Computed values

Q: What does DFT-LDA give for the neutral Va(N) defect (site 1 of 6) in AlIn5N6 [No. 156] (36-atom cell, chemical potentials of the pure elements) (remark: doubtful: it includes the strain energy of another functional's geometry)?
A: The formation energy E_f is 2.34 eV.

Q: What does GGA-PBEsol give for the neutral Va(In) defect in AlInO3 [No. 194] (30-atom cell, chemical potentials of the pure elements)?
A: The formation energy E_f is 8.84 eV.